Computed values

## amorphous SiO<sub>2</sub> surface with Si-CH<sub>3</sub> species at an areal density of 4.1 nm⁻², Si atom (in a molecule with no bond to the surface; bonded to 3 O and C) of intact adsorbed Si(nPr)(OMe)3, adsorbed at a surface density of 0.69 × 10¹⁴ per cm²
HSE06 ΔSCF on r2SCAN+rVV10 geometries results
remark: not checked against measurements; one small patch, and a learned potential made the glass
core-level Si 2p3/2 binding-energy shift (relative to Si bonded to 3 O and C in gaseous Si(nPr)(OMe)3): -0.70 eV

## amorphous InGaZnO<sub>4</sub>, O atom (bonded to 1 Ga and 2 Zn; 3.41 Å from the defect) at an O vacancy (charge 0; the missing O was bonded to 3 In and 1 Zn; nearest metals Zn at 1.6 Å, In at 2.0 Å, In at 2.3 Å, In at 2.5 Å and Zn at 3.0 Å)
r²SCAN results
remark: not checked against measurements; a learned potential made the glass; with the core hole its sign may differ
O 1s binding energy shift in the initial-state approximation, relative to the O mean in the pristine film: 0.20 eV
initial-state O 1s core-level binding energy shift relative to the same atom in the defect-free structure: -0.23 eV